First-principles data

formula  symmetry  method  remark  total magnetic moment per atom [μB/atom]
HfSbTe  Immm  r2SCAN+rVV10  -  0.0
LaNb2Os2  I4/mmm  PBEsol  -  0.0
NdRhIn2  Cmcm  r2SCAN  4f moments left out  0.0
Mg2SnSiAs4  I-4  r2SCAN+rVV10  -  0.0